DFT results

With r²SCAN+rVV10 with HSE06 band edges, we obtain for NiSb(0001) (P6_3/mmc) deposited on BaO2(110) (I4/mmm), coincidence cell 4 (remark: this method failed a lab check: a barrier's change between two metals on one substrate) an Ec − EF at the interface of 0.775 eV and an EF − Ev at the interface of 3.08 eV.